DFT results

crystal	space group	case	functional	remark	result
HfTiO4	I41/a	-	r2SCAN	-	electronic permittivity by r2SCAN 5.32
MgPdCu2AuBi	Cm, No. 8	-	PBEsol	-	volume 16.7 Å³/atom
Sc2Hf3BP3	P63/mcm, No. 193	(0001) surface	PBEsol	-	work function 2.90 eV
magnesiochromite (MgCr2O4)	-	temperature: 600	Boltzmann equation in the hybrid HSE06	without scattering by spins	mean lattice thermal conductivity at 600 K by the Boltzmann equation in HSE06 24.56 W/(m K); lattice thermal conductivity in its worst direction at 600 K by the Boltzmann equation in HSE06 24.56 W/(m K); ratio of the best direction's lattice thermal conductivity to the worst's at 600 K by the Boltzmann equation in HSE06 1.00
Ge3SiO4Se4	P-4, No. 81	-	r2SCAN	-	energy of formation -1.23 eV/atom
Be3Mo2N4	P-6m2, No. 187	-	r2SCAN	-	net moment 0.00 μB/atom
Re2IrB6	P-62m, No. 189	-	r2SCAN	-	shear modulus 238 GPa; Young's modulus 579 GPa
Au3Hg	Pm-3m, No. 221	-	r2SCAN	-	volume 18.4 Å³/atom